r²SCAN+U, with Gd³⁺ and U = 5 eV run on monoclinic Gd₂SiO₅ in P2₁/c, monoclinic, U: 5, valence: 3 finished: position of the highest filled 4f level by r2SCAN+U = -4.7 eV, position of the lowest empty 4f level by r2SCAN+U = 7.0 eV